Calculated properties

* C-type yttrium(III) oxide, Hf_Y–Al_Y, charge 0, spin 1/2, on the Y site with 6 O at a mean 2.28 Å and the Y site with 6 O at a mean 2.28 Å, about C1 symmetry, nucleus: O with 4 Y at 2.23 to 2.31 Å, 4.09 Å from the atom with the most spin: PBEsol on HSE06 geometries isotropic ¹⁷O hyperfine constant A_iso -19.2 MHz, anisotropic part b of the ¹⁷O hyperfine interaction (A∥ = a_iso + 2b) -3.55 MHz, site spin magnetisation (Voronoi-cell integration) 0.069 electrons
* HZO (HfZrO₄) (Pc), Rh_Hf defect, polar orthorhombic phase, Hf and Zr in alternate (001) planes, charge -2, spin 1/2, about C1 symmetry, nucleus: O with 1 Hf at 2.13 Å, 1 Rh at 2.13 Å and 2 Zr at 2.15 to 2.22 Å, 2.13 Å from the atom with the most spin: DD-PBE0 on HSE06 geometries isotropic ¹⁷O hyperfine constant A_iso -10.4 MHz, anisotropic part b of the ¹⁷O hyperfine interaction (A∥ = a_iso + 2b) -1.71 MHz, CQ(¹⁷O) -1.89 MHz, site spin magnetisation (Voronoi-cell integration) 0.005 electrons
* argutite (germanium oxide), Cd_Ge defect, charge -1, spin 1/2, about D2h symmetry, nucleus: O with 3 Ge at 1.87 to 1.90 Å, 4.46 Å from the atom with the most spin, mean of 8 alike: PBEsol on HSE06 geometries isotropic ¹⁷O hyperfine constant A_iso -1.66 MHz, anisotropic part b of the ¹⁷O hyperfine interaction (A∥ = a_iso + 2b) -2.98 MHz, CQ(¹⁷O) 7.65 MHz, site spin magnetisation (Voronoi-cell integration) 0.017 electrons
* monoclinic hafnium dioxide (P2₁/c), Sc_Hf–F_O, charge +1, spin 1/2, on the O site with 3 Hf at a mean 2.08 Å, about C1 symmetry, nucleus: O with 3 Hf at 2.04 to 2.19 Å, 2.69 Å from the atom with the most spin: HSE06 isotropic ¹⁷O hyperfine constant A_iso -11.7 MHz, anisotropic part b of the ¹⁷O hyperfine interaction (A∥ = a_iso + 2b) -11.1 MHz, CQ(¹⁷O) -1.61 MHz, asymmetry parameter η 0.87, site spin magnetisation (Voronoi-cell integration) 0.063 electrons, site-projected net spin of s character (PAW sphere) 0.002 electrons
* theta-aluminium oxide, Mg_Al defect, charge +1, spin 1, on the Al site with 6 O at a mean 1.93 Å, about Cs symmetry, nucleus: O with 3 Al at 1.77 to 1.90 Å, 3.06 Å from the atom with the most spin: PBEsol on HSE06 geometries isotropic ¹⁷O hyperfine constant A_iso -2.04 MHz, anisotropic part b of the ¹⁷O hyperfine interaction (A∥ = a_iso + 2b) -4.22 MHz, CQ(¹⁷O) 1.78 MHz, site spin magnetisation (Voronoi-cell integration) 0.056 electrons
* MgO (Fm-3m), Li on Mg's site next to a vacancy of O, charge 0, spin 1/2, about C4v symmetry, nucleus: O with 6 Mg at 2.09 to 2.13 Å, 3.67 Å from the atom with the most spin, mean of 4 alike: PBEsol on HSE06 geometries isotropic ¹⁷O hyperfine constant A_iso -15.9 MHz, anisotropic part b of the ¹⁷O hyperfine interaction (A∥ = a_iso + 2b) -2.68 MHz, CQ(¹⁷O) -0.56 MHz, site spin magnetisation (Voronoi-cell integration) 0.019 electrons
* hafnium orthosilicate (HfSiO₄) (I4₁/amd), V_O–F_O, charge 0, spin 1/2, about Cs symmetry, nucleus: O with 1 Si at 1.63 Å and 2 Hf at 2.13 to 2.24 Å, 2.97 Å from the atom with the most spin: HSE06 (remark: this charge is never the stable one) isotropic ¹⁷O hyperfine constant A_iso -6.91 MHz, anisotropic part b of the ¹⁷O hyperfine interaction (A∥ = a_iso + 2b) -1.25 MHz, site spin magnetisation (Voronoi-cell integration) 0.012 electrons, site-projected net spin of s character (PAW sphere) 0.001 electrons, integrated p spin density inside the atomic PAW sphere 0.004 electrons
* baddeleyite (zirconium oxide), Hᵢ–Sc_Zr, charge -1, spin 1/2, about C1 symmetry, nucleus: O with 1 H at 0.98 Å, 1 Sc at 2.14 Å and 2 Zr at 2.22 to 2.24 Å, 2.22 Å from the atom with the most spin: HSE06 (remark: this charge is never the stable one) isotropic ¹⁷O hyperfine constant A_iso -2.31 MHz, anisotropic part b of the ¹⁷O hyperfine interaction (A∥ = a_iso + 2b) -3.72 MHz, CQ(¹⁷O) -6.21 MHz, asymmetry parameter η 0.14, site spin magnetisation (Voronoi-cell integration) 0.028 electrons, integrated p spin density inside the atomic PAW sphere 0.011 electrons